| compound | case | functional | remark | share of the named motion in the band [%] |
|---|---|---|---|---|
| amorphous SiO2 with 4.1 OH per nm² | band of the symmetric Si-Cl stretch of Cl bonded to Si (mixed with the torsion of OH bonded to Si; skeletal bend at Si bonded to two Cl and two O; one mode per cell) at the reacting site after the step O-H* + O-SiCl3* → (O)2SiCl2* + HCl (earlier: SiCl4 binds at O-H and loses Cl as HCl), 1.5 nm² cell | r²SCAN+rVV10 | one small patch, and a learned potential made the glass; the product may have lower forms; less sure, as it couples to atoms that were held | 37 |
| hydroxylated (-111) surface of monoclinic HfO2 with 2.3 terminal OH/nm² and 2.3 bridging OH/nm² | band of the twist of CH2 bonded to two C (mixed with the rock of CH3 bonded to C; one mode per cell) at the reacting site after the step O-H* + Ru(EtCp)(dmpd) → O-Ru(EtCp)* + Hdmpd (dmpd = 2,4-dimethylpentadienyl), in-plane cell area of 1.3 nm² | r²SCAN+rVV10 | the product may have lower forms | 57 |
| bare Ru(0001) | band of the symmetric stretch of H bonded to Ru and Si (mixed with the antisymmetric stretch of H bonded to Ru and Si; 2 modes per cell) at the reacting site before the step SiH3* → SiH2* + H* (earlier: SiH4 dissociates at its bond to H), 1.0 nm² cell | r²SCAN+rVV10 | other bonds also changed, which the equation doesn't show | 68 |
| otherwise H-terminated Si0.25Ge0.75(001)-(2×1) | band of the wag of H bonded to B and Si (mixed with the motion of the slab's own bonds; twist of BH2 bonded to two Si; one mode per cell) at the reacting site after the step B2H6(g) → BH3* + BH3(g) (at the two atoms of one dimer (bare Si and bare Si)), in-plane cell area of 2.5 nm² | r²SCAN+rVV10 | the product may have lower forms | 40 |
| clean Al(111) surface | band of the torsion of CH3 bonded to N (one mode per cell) at the reacting site after the step SiMe3* → SiMe2* + Me* (earlier: SiMe3(NMe2) dissociates at its bond to NMe2), in-plane cell area of 1.1 nm² | r²SCAN+rVV10 | the product may have lower forms | 57 |